* reaction cyclo[C(CHCH)CCCHCH]* → cyclo[C(CH)CCCHCH]* + CH* on Si-terminated NiSi2(111): rev-vdW-DF2 (remark: this method missed its lab check; the surface itself rearranges) activation energy from the adsorbed reactant 1.77 eV
* reaction Al(Cp)* → Al* + (Cp)* on Al/Rh-terminated RhAl(110): rev-vdW-DF2 (remark: this method missed its lab check; DFT didn't follow the whole path) activation energy from the adsorbed reactant 0.96 eV, transition-state level on the energy profile, with the gas-phase reactant as zero -2.14 eV
* elementary step CH₃CH₂CH* → CH₃CH₂C* + H* at the Al/Sc-terminated (111) surface of Al₃Sc: RPBE//rev-vdW-DF2 activation energy from the adsorbed reactant 1.29 eV
* Al(CH₃CH(CH₃)O)Cl₂* → AlCl₂* + CH₃CH(CH₃)O* on the Al-terminated Al₃Ti(110) surface: optB88-vdW//rev-vdW-DF2 (remark: the same calculation in rev-vdW-DF2 missed its lab check) activation energy from the adsorbed reactant 0.89 eV, transition-state level on the energy profile, with the gas-phase reactant as zero -1.83 eV